Computed values

F8InLi2Ni (Cmmm) was studied in r2SCAN meta-GGA (remark: doubtful), where its average electron effective mass equals 3.16 m_e.